Calculated properties

Calculations on Ga<sub>3</sub>AlN<sub>2</sub>P<sub>2</sub> (space group No. 156) with HSE06 hybrid DFT (remark: doubtful: the step to a band edge, which was taken from another method's bands, may not hold here) yield a calculated gap between the highest occupied and lowest unoccupied levels of 0.000 eV.
With r2SCAN meta-GGA, we obtain for the InGaNAs(11-20) surface (space group No. 156) (d<sub>slab</sub> = 7.6 Å) a CBM depth below vacuum of 4.55 eV.
Calculations on the GeSi<sub>4</sub>C(010) surface (space group No. 44) (d<sub>slab</sub> = 3.6 Å) with DFT (PBE) (remark: doubtful: it includes the strain energy of another functional's geometry) yield a surface energy γ of 0.93 J/m².
With PBE0@PBE, we obtain for the CsMgCl<sub>3</sub>(10-10) surface (space group No. 194) (d<sub>slab</sub> = 6.2 Å) a CBM depth below vacuum of 0.56 eV.
With PET-OMat-S (machine-learned potential), we obtain for Si<sub>7</sub>C<sub>3</sub>Ge<sub>4</sub> (space group No. 160) a VRH shear modulus G of 59.10 GPa, a Young's modulus E in the Hill approximation of 145.9 GPa, an elastic stiffness coefficient c<sub>11</sub> of 157.5 GPa, an elastic stiffness coefficient c<sub>12</sub> of 36.35 GPa, an elastic stiffness coefficient c<sub>13</sub> of 55.09 GPa and an elastic stiffness coefficient c<sub>33</sub> of 239.9 GPa.
With PW91, we obtain for FeB-type HfSi an electronic DOS in a window of about ±0.4 eV centered on the Fermi energy of 0.283 states/eV per atom.
With AM05, we obtain for Sn-site Sb (Sb<sub>Sn</sub>) in SnSi<sub>3</sub>Ge<sub>4</sub> (space group No. 38) (biaxial ε<sub>∥</sub> = -2% on (001), doping level 1/4) an energy of substitution of 0.49 eV.
Calculations on Mn<sub>2</sub>V<sub>2</sub>O<sub>7</sub> (space group No. 12) with DFT-LDA yield a bulk modulus B of 142 GPa.
Calculations on the BaSnO<sub>2</sub>(010) surface (space group No. 14) (d<sub>slab</sub> = 16.4 Å) with SevenNet-l3i5 (machine-learned potential) yield a surface energy γ of 0.13 J/m².
Calculations on the α-Fe(001) surface (d<sub>slab</sub> = 7.0 Å) with DFT (PBEsol) yield an electronic DOS in a window of about ±0.2 eV centered on the Fermi energy of 1.238 states/eV per atom, a spin polarization near the Fermi level of -25.38 % and a largest local magnetic moment (spin contribution) of 2.855 μ_B.
With DFT (PBEsol), we obtain for the (100) surface of CaZn2Ge2 (space group P4/nmm) (8.5 Å film) a surface energy γ of 0.83 J/m².
Calculations on B2 CoSi with DFT (PBEsol) yield an a of 2.753 Å, a D<sub>calc</sub> of 6.927 g/cm3, an average nearest-neighbor distance of 2.384 Å and a Si–neighbour distance averaged over the 8 closest atoms of 2.384 Å. In the lab, CoSi (P213) shows a density of 6.582 g/cm³ (X-ray).
With DFT (PBEsol), we obtain for Mn2AuAl (space group Pmmm) a formation energy per atom of -0.05 eV atom⁻¹.
With PBEsol+D3(BJ), we obtain for the (100) surface of SnSiO4 (space group Pmn21) (5.9 Å film) a calculated minimum vertical band gap of 1.429 eV.
With r2SCAN meta-GGA, we obtain for a sheet of PbSnO2 (remark: doubtful) a CBM depth below vacuum of 1.54 eV.
Calculations on a neutral Te-on-S antisite defect (Te<sub>S</sub>) in Zn<sub>4</sub>Te<sub>2</sub>SeS (space group No. 111) (cell size N<sub>atoms</sub> = 32) with HSE06@PBE yield a calculated widest band gap in the vicinity of the Fermi level of 1.967 eV and a calculated gap between the highest occupied and lowest unoccupied levels of 1.967 eV.